## SiHMe3 adsorbed on bare wurtzite ZnO(10-10), 0.75 intact molecules per nm²
r2SCAN+rVV10 results
remark: at best metastable, as a reacted form is lower in r2SCAN+rVV10
shortest bond from adsorbate H to surface Zn: 1.79 angstrom
largest change in Si-H bond length on adsorption: 0.038 angstrom
largest change in Si-C bond length on adsorption: -0.014 angstrom